Computed values

Task: estimate the HSE06 result for LaY₂Cu₃O₆ (C2/m).
Answer: mixing enthalpy with respect to R3̄m YCuO₂ and R3̄m LaCuO₂ 9.380 meV per atom

Q: What does HSE06 give for Ca₃Al₂S₆ (R3)?
A: The calculated band-gap energy is 3.3 eV.

Q: What does MACE-MPA-0 (machine-learned potential) give for InPd5As (P4/mmm) (remark: without LO-TO splitting)?
A: The top zone-centre optical mode is 212 cm⁻¹.

Task: estimate the r2SCAN+rVV10 result for Ta₂CN (P3m1) (-3% biaxial strain in the (0001) plane, other dimensions held).
Answer: D(E) averaged from about 0.2 eV below to about 0.2 eV above EF 0.508 states/eV per atom, ⟨vF⟩ 4.017 10⁵ m/s, ΔE vs. the undeformed cell 39.05 meV per atom and mean in-plane stress σ∥ (positive = tensile) -16.37 GPa

Q: What does r²SCAN give for Na₂MnSnS₄ (I4̄)?
A: The calculated band-gap energy is 2.1 eV.
Measurements on NaSn0.5Mn0.5S2 (alloy, trigonal, R-3m) find a band gap of 0.7 eV.

Task: estimate the r²SCAN result for Ta₈MnMo (P1̄) (at 10 GPa).
Answer: volume 16 Å^3/atom

Task: estimate the SCAN result for ordered SrSe₀.₅Te₀.₅ (P4/nmm).
Answer: volume 40 Å^3/atom

Q: What does PBEsol+DMFT give for Cu3Au-type VPt₃ (+3% uniaxial strain along [001])?
A: The calculated band-gap energy is 0.0 eV.